{"formula": "gadolinium copper oxide (Gd2CuO4)", "sg": "I4/mmm, tetragonal", "xc": "optB86b-vdW+U+SOC", "magnetic moment [μB/atom]": 1.99}
{"formula": "Ru2Cu7Al3", "sg": "I-4m2, tetragonal", "case": "+2% biaxial strain in the (001) plane", "xc": "BEEF-vdW", "magnetic moment [μB/atom]": 0.04}
{"formula": "Pt7Co", "sg": "Fm-3m", "case": "on the lattice of Ru7Co", "xc": "mBEEF", "magnetic moment [μB/atom]": 0.42}
{"formula": "Co4Pt5Ni", "sg": "P2/m, monoclinic", "xc": "DFT-r2SCAN", "magnetic moment [μB/atom]": 1.09}